First-principles data

Hg₂CdTe₃ (space group Cc), (001)-oriented surface, Hg₂Cd-terminated, with 3 Te beneath; r2SCAN+rVV10; vacuum work function 5.42 eV
fct FePt, (001)-oriented surface, Fe-terminated, with Pt beneath; r2SCAN meta-GGA; vacuum work function 4.44 eV
K₄Na₂Si₆O₁₅ (space group C2/c), (100)-oriented surface, terminated by a half layer of K, with O beneath; r2SCAN meta-GGA; surface energy per unit area 0.69 J m-2
Mg₂Si₂AsP₃ (space group C2), (001)-oriented surface, terminated by a half layer of As, with Mg beneath, from the bulk band edges; HSE06 hybrid DFT; ionisation energy 5.19 eV
cubic SrTiO3 (space group Pm-3m), Pm on Sr's site; HSE06 hybrid DFT (remark: further charges may be stable; The perfect crystal gains by a distortion that a defect or a carrier set off in another calculation, so it is probably unstable at 0 K, and these numbers are for the undistorted form; 4f levels left out); ε(0/+1) − E_v 3.34 eV; E_c − ε(0/+1) 0.00 eV
YPSe₃S (space group P-1), Br(Se) defect, 2i site at (0.43, 0.26, 0.38), under the growth conditions most favorable for the defect; r2SCAN+rVV10 with HSE06 band edges; formation energy with the Fermi level at midgap 1.07 eV
wurtzite ZnSe (space group P6₃mc), Se(Zn) defect; HSE06 hybrid DFT; ε(+1/+2) − E_v 0.17 eV; E_c − ε(+1/+2) 2.29 eV; ε(0/+1) − E_v 0.53 eV; E_c − ε(0/+1) 1.93 eV; ε(-1/0) − E_v 1.89 eV; E_c − ε(-1/0) 0.56 eV
B8 magnesium telluride, Sm-on-Mg substitution, at the chemical potential limit most favorable to the defect; r2SCAN+rVV10 with HSE06 band edges; formation energy with the Fermi level at midgap -0.26 eV